Crystal; Theory; Closest C(ads)–Co(surf) contact [Å]; Closest O(ads)–Co(surf) contact [Å]; d_max(C-H) within the adsorbate [Å]; Maximum C–C bond distance in the adsorbate [Å]; C–O bond length in the adsorbate [Å]
CH₂CHCO adsorbate on Co(0001); rev-vdW-DF2; 1.85; 2.05; 1.14; 1.45; 1.32